compound & case & theory & remark & result \\
\hline
(2×1)-reconstructed Si(100) surface with each dimer atom capped by one Br & Al atom (in C2H6Al; bonded to 2 C, and to Br of the surface) of reacted AlMe3 (split into C2H6AlBr (with Br from the slab, with no bond to the surface) and CH3 (on Si)), adsorbed at an areal density of 0.85/nm² & PBEsol ΔSCF on r2SCAN+rVV10 geometries & its lab check passed, but had no case like this; its calibration, in a metal, may not carry over; other products may be lower & Al 2p3/2 core ionization energy (relative to the vacuum level of the surface with no adsorbate, calibrated using one experimental peak) 79.03 eV \\
bare amorphous Al2O3 & surface Al atom (bonded to 3 O, and to C and Zn of the adsorbate; level with the adsorbate-free surface's top heavy atom) beside intact adsorbed ZnEt2, coverage 0.90 per nm² & r2SCAN ΔSCF on r2SCAN+rVV10 geometries & its lab check passed, but had no case like this; one small patch, and a learned potential made the glass; its calibration, in a metal, may not carry over; at best metastable, as a reacted form is lower; a bond of the surface opens & Al 2p3/2 core ionization energy (relative to the vacuum level of the surface with no adsorbate, calibrated using one experimental peak) 78.76 eV \\
hydroxylated hexagonal La2O3(0001) (10.0 OH/nm²) & Al atom (in C2H6AlO; bonded to O and C, and to 2 O of the surface) of the adsorbed product of the step O-AlEt2* + H2O → O-AlEt(OH)* + C2H6 (earlier: AlEt3 monomer binds at O-H and loses Et as C2H6), adsorbed at an areal density of 0.83/nm² & PBEsol ΔSCF on r2SCAN+rVV10 geometries & its lab check passed, but had no case like this; one of several forms of this termination; the surface is metastable, as it has a lower form; its calibration, in a metal, may not carry over; the product may have lower forms; a little less sure, as it converged slowly & Al 2p3/2 core ionization energy (relative to the vacuum level of the surface with no adsorbate, calibrated using one experimental peak) 76.80 eV \\
Ru(0001) with 1 ML of H in fcc sites & Al atom (bonded to 3 N, and to Ru of the surface) of intact adsorbed Al(NMe2)3, adsorbed at an areal density of 0.99/nm² & r2SCAN ΔSCF on r2SCAN+rVV10 geometries & its lab check passed, but had no case like this; its calibration, in a metal, may not carry over; a bond of the surface opens & EB(Al 2p3/2) (EF = 0, calibrated to one experimental line) 72.81 eV \\